Calculated properties

Formula, Symmetry, Functional, Result
orthorhombic ZnBiP, "I2_12_12_1, No. 24", MACE-MPA-0 (machine-learned potential), shear modulus (Hill average) 18.64 GPa; Young's modulus (Hill average) 48.20 GPa; Poisson's ratio (Hill average) 0.293; longitudinal speed of sound in a polycrystal 3.060 km/s; transverse speed of sound in a polycrystal 1.656 km/s; elastic Debye temperature 188.5 K
tetragonal Pt4S3O, "I-42m, No. 121", DFT (PBEsol), shear modulus (Hill average) 34.33 GPa; Young's modulus (Hill average) 95.94 GPa; highest zone-centre vibration of the computed cell 513.3 cm⁻¹; energy of mixing from PtS and PtO in the P42/mmc structure 14.62 meV/atom; Poisson's ratio (Hill average) 0.397
triclinic Na2InSbI5Br, "P1, No. 1", MACE-MPA-0 (machine-learned potential), shear modulus (Hill average) 4.29 GPa; Young's modulus (Hill average) 11.49 GPa; highest zone-centre vibration of the computed cell 142.4 cm⁻¹; energy of mixing from Na2InSbI6 and Na2InSbBr6 in the R3 structure 3.098 meV/atom; Poisson's ratio (Hill average) 0.340; longitudinal speed of sound in a polycrystal 2.111 km/s
rhombohedral ordered Mg0.25Cd0.75S0.5Se0.5, "R3m, No. 160", MACE-MPA-0 (machine-learned potential), shear modulus (Hill average) 28.88 GPa; Young's modulus (Hill average) 75.35 GPa; elastic constant C11 103.2 GPa; elastic constant C12 43.98 GPa; elastic constant C13 44.56 GPa; elastic constant C33 105.1 GPa
trigonal InGa4AlSb6, "P3m1, No. 156", DFT (PBEsol), shear modulus (Hill average) 26.71 GPa; Young's modulus (Hill average) 67.74 GPa; elastic constant C11 87.43 GPa; elastic constant C12 33.72 GPa; elastic constant C13 23.23 GPa; elastic constant C33 102.7 GPa
RbMgAsBr3Cl3, P1, PET-OMat-S (machine-learned potential), shear modulus (Hill average) 5.84 GPa; Young's modulus (Hill average) 15.44 GPa; highest zone-centre vibration of the computed cell 287.3 cm⁻¹; energy of mixing from RbMgAsCl6 and RbMgAsBr6 in the P312 structure -0.094 meV/atom; Poisson's ratio (Hill average) 0.321; longitudinal speed of sound in a polycrystal 2.752 km/s
InSiS3, P-31m, SevenNet-l3i5+D3(BJ) (machine-learned potential), shear modulus (Hill average) 18.31 GPa; Young's modulus (Hill average) 46.70 GPa; elastic constant C11 97.41 GPa; elastic constant C12 34.39 GPa; elastic constant C13 9.86 GPa; elastic constant C33 43.36 GPa
cubic TiIrCuAl, "F-43m, No. 216", MACE-MPA-0 (machine-learned potential), shear modulus (Hill average) 37.94 GPa; Young's modulus (Hill average) 106.8 GPa; elastic constant C11 198.4 GPa; elastic constant C12 188.1 GPa; elastic constant C44 103.1 GPa; Poisson's ratio (Hill average) 0.407
trigonal ordered Cd0.625Hg0.375S, "P3m1, No. 156", DFT (PBEsol), shear modulus (Hill average) 16.74 GPa; Young's modulus (Hill average) 46.00 GPa; elastic constant C11 84.80 GPa; elastic constant C12 52.67 GPa; elastic constant C13 44.52 GPa
monoclinic Sn6STe5, "C2/m, No. 12", MACE-MPA-0 (machine-learned potential), shear modulus (Hill average) 19.92 GPa; Young's modulus (Hill average) 51.14 GPa; Poisson's ratio (Hill average) 0.284; longitudinal speed of sound in a polycrystal 3.291 km/s; transverse speed of sound in a polycrystal 1.808 km/s; elastic Debye temperature 190.2 K
Ca6SnPbNF, F-43m, SevenNet-0 (machine-learned potential), shear modulus (Hill average) 16.58 GPa; Young's modulus (Hill average) 43.96 GPa; highest zone-centre vibration of the computed cell 376.8 cm⁻¹; energy of mixing from Ca6Pb2NF and Ca6Sn2NF in the Fm-3m structure -0.760 meV/atom; Poisson's ratio (Hill average) 0.326; longitudinal speed of sound in a polycrystal 3.949 km/s
trigonal Ta2Ti4C3, "P3m1, No. 156", SevenNet-0 (machine-learned potential), shear modulus (Hill average) 70.64 GPa; Young's modulus (Hill average) 185.3 GPa; elastic constant C11 326.3 GPa; elastic constant C12 111.0 GPa; elastic constant C13 93.46 GPa; elastic constant C33 246.1 GPa
orthorhombic In2Ga3BP6, "Pmm2, No. 25", DFT (PBEsol), shear modulus (Hill average) 46.89 GPa; Young's modulus (Hill average) 118.9 GPa; Poisson's ratio (Hill average) 0.268; Vickers hardness (empirical estimate) 7.081 GPa; longitudinal speed of sound in a polycrystal 5.820 km/s
monoclinic Cu2CdIn2Se3S2, "Cm, No. 8", PET-OMAD-S (machine-learned potential), shear modulus (Hill average) 20.76 GPa; Young's modulus (Hill average) 56.00 GPa; Poisson's ratio (Hill average) 0.349; longitudinal speed of sound in a polycrystal 4.043 km/s; transverse speed of sound in a polycrystal 1.948 km/s; elastic Debye temperature 228.0 K
trigonal CaLa2Se3, "P-3m1, No. 164", PET-OMat-S (machine-learned potential), shear modulus (Hill average) 28.71 GPa; Young's modulus (Hill average) 73.84 GPa; elastic constant C11 91.13 GPa; elastic constant C12 32.91 GPa; elastic constant C13 46.52 GPa; elastic constant C33 84.28 GPa
trigonal B6P2AsSb3, "P3m1, No. 156", DFT (PBEsol), shear modulus (Hill average) 101.7 GPa; Young's modulus (Hill average) 240.1 GPa; elastic constant C11 264.5 GPa; elastic constant C12 69.56 GPa; elastic constant C13 30.54 GPa; elastic constant C33 340.1 GPa
monoclinic Ag2ZnSnSTe3, "Cm, No. 8", PET-OMat-S (machine-learned potential), shear modulus (Hill average) 14.14 GPa; Young's modulus (Hill average) 38.05 GPa; Poisson's ratio (Hill average) 0.345; longitudinal speed of sound in a polycrystal 3.284 km/s; transverse speed of sound in a polycrystal 1.596 km/s; elastic Debye temperature 171.0 K
tetragonal ordered Li0.5Na0.5GaS2, "I-4, No. 82", PBE0, shear modulus (Hill average) 17.87 GPa; Young's modulus (Hill average) 47.23 GPa; elastic constant C11 72.17 GPa; elastic constant C12 29.10 GPa; elastic constant C13 38.33 GPa; elastic constant C33 46.60 GPa
monoclinic Sn3Pb3S2Se4, "C2, No. 5", DFT (PBEsol), shear modulus (Hill average) 30.73 GPa; Young's modulus (Hill average) 78.00 GPa; highest zone-centre vibration of the computed cell 199.9 cm⁻¹; Poisson's ratio (Hill average) 0.269; longitudinal speed of sound in a polycrystal 3.694 km/s; transverse speed of sound in a polycrystal 2.077 km/s
cubic NbMnFeSn, "F-43m, No. 216", DFT-LDA, shear modulus (Hill average) 112.4 GPa; Young's modulus (Hill average) 291.2 GPa; elastic constant C11 387.9 GPa; elastic constant C12 161.3 GPa; elastic constant C44 111.8 GPa; Poisson's ratio (Hill average) 0.295
tetragonal ordered Cs0.5K0.5LiSe, "P4mm, No. 99", MACE-MPA-0 (machine-learned potential), shear modulus (Hill average) 10.14 GPa; Young's modulus (Hill average) 24.91 GPa; elastic constant C11 41.55 GPa; elastic constant C12 6.70 GPa; elastic constant C13 9.62 GPa; elastic constant C33 15.54 GPa
tetragonal TiIrRhSn, "I-4m2, No. 119", DFT (PBEsol), shear modulus (Hill average) 89.07 GPa; Young's modulus (Hill average) 235.8 GPa; elastic constant C11 299.3 GPa; elastic constant C12 188.6 GPa; elastic constant C13 168.8 GPa; elastic constant C33 358.3 GPa
rhombohedral NaBe4As3, "R-3m, No. 166", PET-OMat-S (machine-learned potential), shear modulus (Hill average) 39.05 GPa; Young's modulus (Hill average) 95.32 GPa; elastic constant C11 145.3 GPa; elastic constant C12 29.92 GPa; elastic constant C13 22.96 GPa; elastic constant C33 86.30 GPa
Ba2ScAsO6, Fm-3m, SOGGA, shear modulus (Hill average) 105.9 GPa; Young's modulus (Hill average) 261.1 GPa; elastic constant C11 288.1 GPa; elastic constant C12 100.4 GPa; elastic constant C44 114.8 GPa